Simulation summary

| Compound | Symmetry | Functional | Result |
|---|---|---|---|
| SnNiTb | Pnma, No. 62 | r2SCAN | ε″ (interband, 3 eV) 12; ε″ (interband, 5 eV) 9.2 |
| Ni2TiHf2 | Immm, No. 71 | r2SCAN | ε″ (interband, 3 eV) 14; ε″ (interband, 5 eV) 7.7 |
| Mg3Ni2AuIn3 | P-62m | r2SCAN | ε″ (interband, 0.5 eV) 73; ε″ (interband, 0.75 eV) 73; ε″ (interband, 1 eV) 64; ε″ (interband, 1.25 eV) 38; ε″ (interband, 1.5 eV) 21; ε″ (interband, 2 eV) 23 |
| SnCoFeTa | F-43m, No. 216 | r2SCAN | ε″ (interband, 3 eV) 27; ε″ (interband, 5 eV) 10 |
| Zn2PdZr3 | P4mm, No. 99 | r2SCAN | ε″ (interband, 3 eV) 14; ε″ (interband, 5 eV) 9.2 |
| PtSrBa | C2/m, No. 12 | r2SCAN+rVV10 | ε″ (interband, 3 eV) 5.2; ε″ (interband, 5 eV) 4.8 |
| InCu2Sr5 | I4/mcm, No. 140 | r2SCAN | ε″ (interband, 0.5 eV) 57; ε″ (interband, 0.75 eV) 35; ε″ (interband, 1 eV) 30; ε″ (interband, 1.25 eV) 22; ε″ (interband, 1.5 eV) 16; ε″ (interband, 2 eV) 11 |
| AlPtPdY | P63mc, No. 186 | r2SCAN | ε″ (interband, 0.5 eV) 107; ε″ (interband, 0.75 eV) 50; ε″ (interband, 1 eV) 28; ε″ (interband, 1.25 eV) 22; ε″ (interband, 1.5 eV) 15; ε″ (interband, 2 eV) 9.0 |
| Ni2Ca2Si | Fdd2, No. 43 | r2SCAN | ε″ (interband, 3 eV) 7.9; ε″ (interband, 5 eV) 5.0 |
| AlPtTe4 | C2/m, No. 12 | r2SCAN+rVV10 | ε″ (interband, 0.5 eV) 22; ε″ (interband, 0.75 eV) 21; ε″ (interband, 1 eV) 21; ε″ (interband, 1.25 eV) 25; ε″ (interband, 1.5 eV) 24; ε″ (interband, 2 eV) 24 |
| Sn2Ni5Y | Immm, No. 71 | r2SCAN | ε″ (interband, 0.5 eV) 93; ε″ (interband, 0.75 eV) 66; ε″ (interband, 1 eV) 41; ε″ (interband, 1.25 eV) 29; ε″ (interband, 1.5 eV) 21; ε″ (interband, 2 eV) 12 |
| ScZrRuZn | F-43m | r2SCAN | ε″ (interband, 0.5 eV) 41; ε″ (interband, 0.75 eV) 43; ε″ (interband, 1 eV) 27; ε″ (interband, 1.25 eV) 23; ε″ (interband, 1.5 eV) 22; ε″ (interband, 2 eV) 17 |
| SrPt8P2 | C2/m | r2SCAN | ε″ (interband, 3 eV) 12; ε″ (interband, 5 eV) 6.5 |
| Ca2Pt3InGa4 | P-4m2 | r2SCAN | ε″ (interband, 3 eV) 6.8; ε″ (interband, 5 eV) 6.3 |
| Ag4MgCa5 | P4/mmm, No. 123 | r2SCAN | ε″ (interband, 3 eV) 3.6; ε″ (interband, 5 eV) 2.7 |
| GaInSr3Si2 | Imm2, No. 44 | r2SCAN | ε″ (interband, 3 eV) 13; ε″ (interband, 5 eV) 6.2 |
| Zn23Er6Ge | Fm-3m, No. 225 | r2SCAN | ε″ (interband, 0.5 eV) 102; ε″ (interband, 0.75 eV) 69; ε″ (interband, 1 eV) 42; ε″ (interband, 1.25 eV) 36; ε″ (interband, 1.5 eV) 27; ε″ (interband, 2 eV) 25 |
| Ti8Bi | I4/mmm | r2SCAN | ε″ (interband, 3 eV) 19; ε″ (interband, 5 eV) 7.0 |
| Ca4Pd7Au6 | Im-3m | r2SCAN | ε″ (interband, 3 eV) 11; ε″ (interband, 5 eV) 5.4 |
| Zn5Pd2La | Immm, No. 71 | r2SCAN | ε″ (interband, 0.5 eV) 100; ε″ (interband, 0.75 eV) 69; ε″ (interband, 1 eV) 51; ε″ (interband, 1.25 eV) 36; ε″ (interband, 1.5 eV) 30; ε″ (interband, 2 eV) 12 |
| Sr2In5Sn4 | C2/m | r2SCAN | ε″ (interband, 3 eV) 13; ε″ (interband, 5 eV) 3.5 |
| BiAu4Ba2Sb3 | P-4m2, No. 115 | r2SCAN+rVV10 | ε″ (interband, 0.5 eV) 29; ε″ (interband, 0.75 eV) 26; ε″ (interband, 1 eV) 16; ε″ (interband, 1.25 eV) 13; ε″ (interband, 1.5 eV) 15; ε″ (interband, 2 eV) 18 |
| Hf4TaRu5 | P4/mmm | r2SCAN | ε″ (interband, 0.5 eV) 54; ε″ (interband, 0.75 eV) 41; ε″ (interband, 1 eV) 27; ε″ (interband, 1.25 eV) 21; ε″ (interband, 1.5 eV) 19; ε″ (interband, 2 eV) 22 |
| V6CrCo | Pm-3 | r2SCAN | ε″ (interband, 0.5 eV) 119; ε″ (interband, 0.75 eV) 73; ε″ (interband, 1 eV) 69; ε″ (interband, 1.25 eV) 55; ε″ (interband, 1.5 eV) 54; ε″ (interband, 2 eV) 38 |
| Ga2PtZr | Cmcm, No. 63 | r2SCAN | ε″ (interband, 3 eV) 16; ε″ (interband, 5 eV) 12 |
| Ga2Ni2La | I4/mmm, No. 139 | r2SCAN | ε″ (interband, 0.5 eV) 66; ε″ (interband, 0.75 eV) 39; ε″ (interband, 1 eV) 28; ε″ (interband, 1.25 eV) 21; ε″ (interband, 1.5 eV) 20; ε″ (interband, 2 eV) 16 |
| Pd8Ge2As | C2/m, No. 12 | r2SCAN | ε″ (interband, 3 eV) 12; ε″ (interband, 5 eV) 6.5 |
| Zr2Se3 | C2/m | r2SCAN | ε″ (interband, 0.5 eV) 6.3; ε″ (interband, 0.75 eV) 17; ε″ (interband, 1 eV) 22; ε″ (interband, 1.25 eV) 16; ε″ (interband, 1.5 eV) 8.0; ε″ (interband, 2 eV) 4.6 |
| PdNiSi | P-62m, No. 189 | r2SCAN | ε″ (interband, 0.5 eV) 29; ε″ (interband, 0.75 eV) 29; ε″ (interband, 1 eV) 24; ε″ (interband, 1.25 eV) 30; ε″ (interband, 1.5 eV) 34; ε″ (interband, 2 eV) 16 |
| L21 AlCuAu2 | - | r2SCAN | ε″ (interband, 0.5 eV) 10; ε″ (interband, 0.75 eV) 19; ε″ (interband, 1 eV) 7.7; ε″ (interband, 1.25 eV) 4.0; ε″ (interband, 1.5 eV) 3.6; ε″ (interband, 2 eV) 5.1 |
| Zr2Ti3Ni2 | C2/m | r2SCAN | ε″ (interband, 3 eV) 19; ε″ (interband, 5 eV) 8.0 |
| Ga4AuRhY2 | Amm2, No. 38 | r2SCAN | ε″ (interband, 0.5 eV) 44; ε″ (interband, 0.75 eV) 26; ε″ (interband, 1 eV) 23; ε″ (interband, 1.25 eV) 26; ε″ (interband, 1.5 eV) 25; ε″ (interband, 2 eV) 21 |